First-principles data

monoclinic ZrO2, Te_O defect, charge -1, spin 1/2, on the O site with 3 Zr at a mean 2.09 Å, about C1 symmetry, nucleus: Zr with 7 O at 2.04 to 2.30 Å, 3.07 Å from the atom with the most spin; PBEsol on HSE06 geometries (remark: hardly checked against measurements for such a metal; much of the isotropic part may be the PAW potential's error; the isotropic part is numerically unsure by about 3 MHz; the orbital term is left out, and may be large; the isotropic part lacks core polarization); isotropic ⁹¹Zr HFCC 22.7 MHz